Q: What does r2SCAN give for Sr<sub>2</sub>NiAgAs<sub>4</sub> [Amm2, No. 38]?
A: The number of electrons in occupied 3d states per Ni atom is 8.9, the nickel 3d band centre (filled states only, Fermi level at zero) is -1.98 eV, the number of electrons in occupied 4d states per Ag atom is 9.7, the silver 4d band centre (filled states only, Fermi level at zero) is -5.49 eV, the number of electrons in occupied 4s states per As atom is 1.8 and the arsenic 4s band centre (filled states only, Fermi level at zero) is -11.11 eV.

Q: What does r2SCAN+rVV10 give for In<sub>2</sub>Sn<sub>2</sub>Se<sub>5</sub> [C2/m, No. 12]?
A: The volume is 28.8 A^3/atom.

Q: What does r2SCAN give for LaTi2Ga4 [I4/mmm]?
A: The volume is 18.8 A^3/atom.

Task: estimate the r2SCAN result for ScFe<sub>4</sub>Al [F-43m, No. 216].
Answer: plasma frequency 3.94 eV, rms band velocity at the Fermi level 2.67 ×10⁵ m/s, figure of merit ρ<sub>0λ</sub> 10.5 ×10⁻¹⁶ Ω m² and current spin polarisation P 34 %

Task: estimate the r2SCAN+rVV10 result for Ba<sub>5</sub>Pb<sub>2</sub>I<sub>2</sub> [Cmce, No. 64].
Answer: number of electrons in occupied 5p states per Ba atom 6.0, Ba 5p-band center vs. VBM (occupied states) -14.58 eV, number of electrons in occupied 6s states per Pb atom 1.8, Pb 6s-band center vs. VBM (occupied states) -7.87 eV, number of electrons in occupied 6p states per Pb atom 4.4 and Pb 6p-band center vs. VBM (occupied states) -1.04 eV

Q: What does r2SCAN give for MgScGaCl<sub>6</sub> [P-31c, No. 163]?
A: The r2SCAN band gap without spin-orbit coupling is 2.90 eV.

Q: What does r2SCAN give for Pd<sub>3</sub>Pt<sub>2</sub>Au [P4/mmm, No. 123]?
A: The bulk elastic modulus is 202 GPa.

Q: What does r2SCAN give for Li<sub>2</sub>Mg<sub>3</sub>Ir<sub>2</sub>Al [P-4m2, No. 115]?
A: The calculated SOC-corrected band gap is 0.00 eV.

Task: estimate the r2SCAN+U shifted to the HSE06 gap result for Li<sub>2</sub>SrMnCl<sub>6</sub> [R3, No. 146].
Answer: absorption threshold for vertical transitions at α = 1 μm⁻¹ 6.42 eV, calculated offset of the absorption onset above the band gap 0.59 eV, absorption threshold for vertical transitions at α = 10 μm⁻¹ 6.57 eV, direct contribution to the absorption coefficient at 589 nm 0.00 per μm and ideal solar cell efficiency η (thickness L = 0.5 μm, direct absorption) 0.0 %

Task: estimate the r2SCAN result for Nb<sub>2</sub>MnFe<sub>3</sub> [R-3m, No. 166].
Answer: smallest iron–iron separation d<sub>min</sub> 2.43 Å, nearest-neighbour Mn–Fe distance 2.46 Å and nearest-neighbour Nb–Mn distance 2.84 Å

Q: What does HSE06 give for K<sub>4</sub>NdEr<sub>3</sub>Se<sub>8</sub> [R-3m, No. 166] (remark: 4f levels left out)?
A: The calculated bandgap energy is 2.68 eV.

Q: What does r2SCAN give for Sc<sub>3</sub>HfZr<sub>2</sub> [Pmmn, No. 59]?
A: The imaginary part of the interband dielectric function at 0.5 eV is 77, the imaginary part of the interband dielectric function at 0.75 eV is 63, the imaginary part of the interband dielectric function at 1 eV is 44, the imaginary part of the interband dielectric function at 1.25 eV is 33, the imaginary part of the interband dielectric function at 1.5 eV is 24 and the imaginary part of the interband dielectric function at 2 eV is 15.

Q: What does r2SCAN give for Sr<sub>3</sub>Au<sub>9</sub>In<sub>2</sub> [Immm, No. 71]?
A: The E<sub>f</sub> is -0.60 eV per atom.

Q: What does r2SCAN+rVV10 give for CsPrTiSe<sub>4</sub> [P2<sub>1</sub>/m, No. 11] (remark: 4f levels left out)?
A: The energy above the convex hull is 9 meV atom⁻¹ and the density is 4.71 g cm⁻³.

Q: What does r2SCAN give for WAlB4 [Immm]?
A: The elastic constant C<sub>44</sub> is 148 GPa, the elastic constant C<sub>55</sub> is 101 GPa and the elastic constant C<sub>66</sub> is 176 GPa.

Q: What does r2SCAN give for AgPdRhO<sub>4</sub> [Imma, No. 74]?
A: The electron effective mass along the a axis is 0.61 m0, the m<sub>e</sub>* along c is 0.67 m0 and the effective mass of electrons along the crystallographic b axis is 0.89 m0.

Q: What does r2SCAN give for Ba<sub>4</sub>Au<sub>3</sub> [R-3m, No. 166]?
A: The density of states at the Fermi energy including spin-orbit interaction is 0.75 per eV per atom.

Task: estimate the HSE06 result for TlFeF<sub>4</sub> [C2/c, No. 15].
Answer: calculated bandgap energy 3.64 eV

Task: estimate the r2SCAN result for Au<sub>2</sub>Sb [Cmcm, No. 63].
Answer: imaginary part of the interband dielectric function at 3 eV 8.2 and imaginary part of the interband dielectric function at 5 eV 4.1

Task: estimate the r2SCAN result for NaLaCd2O4 [I4/mmm].
Answer: mean Na Bader volume 7.6 Å^3, mean La Bader volume 17.6 Å^3, mean Cd Bader volume 15.1 Å^3 and mean O Bader volume 14.1 Å^3

Q: What does r2SCAN+rVV10 give for CaSn<sub>2</sub>Cl<sub>6</sub> [P2<sub>1</sub>/c, No. 14]?
A: The calculated bandgap energy is 3.67 eV.

Q: What does r2SCAN shifted to the HSE06 gap give for Cs<sub>2</sub>Li<sub>2</sub>HfS<sub>4</sub> [C2/m, No. 12]?
A: The principal index of refraction at λ = 589 nm with vibration direction 5° from c is 2.23, the refractive index at 589 nm for light polarized almost perpendicular to the bc plane is 2.36 and the b-axis refractive index at 589 nm is 2.41.

Q: What does HSE06 give for MnRhSnO<sub>6</sub> [P4<sub>2</sub>nm, No. 102]?
A: The calculated bandgap energy is 1.56 eV.

Q: What does r2SCAN+rVV10 give for Cs<sub>2</sub>PtVS<sub>4</sub> [Fddd, No. 70]?
A: The nearest-neighbour V–S distance is 2.19 Å, the nearest-neighbour Pt–S distance is 2.36 Å and the nearest-neighbour Cs–S distance is 3.47 Å.